DFT results

Q: What does PBEsol give for YAgSe2 (P212121, orthorhombic)?
A: The ΔHf is -1.21 eV/atom.

Q: What does LDA give for SrCuP (P63/mmc)?
A: The ΔHf is -0.89 eV/atom.